Simulation summary

Formula & Space group & System & Method & Remark & Result & experiment \\
\hline
Rb$_{2}$TeCl$_{6}$ & I4/m & - & DFT-PBEsol & doubtful & hole eff. mass (directional harmonic avg.) 2.034 m_0 & - \\
InScO$_{3}$ & R3c & - & DFT-PBEsol & - & heat of formation -2.59 eV atom⁻¹ & - \\
WV$_{2}$TaC$_{4}$ & R3m & - & HISS & - & mean atomic volume 9.6 Å^3/atom & - \\
BeCdHg$_{2}$Te$_{4}$ & I$\bar{4}$ & - & hybrid DFT (HSE06) & - & heat of formation -0.39 eV atom⁻¹ & - \\
CaInVF$_{6}$ & P312 & -2.25% uniaxial strain along [0001], other dimensions held & HSEsol & - & largest single-site spin moment (m$_{max}$) 1.643 Bohr magnetons; strain energy 0.831 meV per atom; uniaxial stress σ (positive in tension) -0.668 GPa & - \\
SrCo$_{2}$Ge$_{2}$ & I4/mmm & - & DFT (r2SCAN) & - & mean atomic volume 17.5 Å^3/atom & - \\
BaZnGa$_{3}$ & I4mm & - & PET-OMat-S (machine-learned potential) & - & minimum optical phonon frequency ω$_{min}$ at the Γ point (imaginary modes negative) 59.50 cm-1 & - \\
MnOsAl & P4/nmm & - & MACE-MPA-0 (machine-learned potential) & - & heat of formation -0.22 eV atom⁻¹ & - \\
Mn$_{3}$Te$_{4}$ & R$\bar{3}$m & - & r2SCAN+rVV10 & - & minimum optical phonon frequency ω$_{min}$ at the Γ point (imaginary modes negative) 37.05 cm-1 & - \\
Ta$_{2}$RuAl & Immm & - & hybrid DFT (HSE06) & - & mean atomic volume 15.9 Å^3/atom & - \\
Ir2CuTa & Fm-3m & - & MS0 & - & heat of formation -0.37 eV atom⁻¹ & - \\
Be$_{2}$PbZnTe$_{4}$ & P3m1 & - & PBEsol+U & - & mean atomic volume 28.1 Å^3/atom & - \\
Zn$_{2}$SSe & I$\bar{4}$2d & +1% biaxial strain in the (110) plane, other dimensions held & DFT-PBEsol & - & computed minimum direct band gap 1.537 eV & - \\
TiNb$_{2}$Co$_{6}$Ga$_{3}$ & Immm & - & MACE-MPA-0 (machine-learned potential) & - & bulk modulus B 202 GPa & - \\
TiIn$_{6}$ & Fm$\bar{3}$m & on the lattice of ZrIn6 & DFT (r2SCAN) & doubtful & magnetic moment per atom 0.06 μ_B/atom & - \\
PdNiF6 & R-3 & +1.5% shear strain between [0001] and [11-20] & hybrid DFT (HSE06) & - & magnetic moment per atom 0.25 μ_B/atom & unstrained PdNiF6 (LiSbF6 type, R-3): saturation moment per atom = 0.177 μB (4.2 K, magnetization vs 1/H) \\